Computed values

Task: estimate the PET-OMat-S (machine-learned potential) result for GaAl2AsSb2 in Imm2 (at 6 GPa) (remark: without LO-TO splitting).
Answer: ω_max(Γ) 382 cm-1

Q: What does PBEsol give for tetragonal AlScLa2O6 in I4/m (remark: without LO-TO splitting)?
A: The ω_max(Γ) is 737 cm-1.